DFT results

C dangling-bond centre (C adatom over second-layer C, three Si neighbours) near the nitrided-SiO₂ interface of polar-face 4H-SiC, 0.5 Å into the amorphous SiO2 from interface 1, the Si face, (0001), of 4H-SiC against nitrided SiO2, total charge 0, reaction: C-H → bare C + H in a nearby bond by HISS + transition-state theory with a kT/h prefactor (remark: one path at one site in one model; more than one step, with one saddle converged; a lower spin state wasn't relaxed; the same calculation in HSE06 missed its lab check) → log₁₀ of the forward reaction rate (s⁻¹) including zero-point energy at 125 °C -58.2, log₁₀ of the forward reaction rate (s⁻¹) including zero-point energy at 400 °C -28.9